Calculated properties

| Formula | Symmetry | System | Method | Remark | Result |
|---|---|---|---|---|---|
| 4H-SiC | P63mc | complex of fluorine replacing carbon and a vacant carbon site, both defects at cubic (k) sites of the C sublattice, net magnetic moment 1 μB at q = +2 and 0 μB at q = +1, not the lowest-energy form but a metastable one at q = +1 | DD-r2SCAN | such barriers missed their lab check, and real ones can be far lower | activation barrier for capture of an electron at charge +2, Marcus model 1.04 eV; ΔEb for hole capture, q = +1 (classical, from potential energy curves along the configuration coordinate) 0.96 eV; Marcus activation energy for hole capture by the defect in charge state +1 0.45 eV |
| c-In2O3 | - | nitrogen replacing oxygen, total magnetic moment 0 μB for q = +5 and 1 μB for q = +4 | HSE06 hybrid DFT | it has rearranged away from the named sites; an unsure charge correction; the same atoms are lower as another defect; such barriers missed their lab check, and real ones can be far lower | activation barrier for capture of an electron at charge +5, Marcus model 0.20 eV |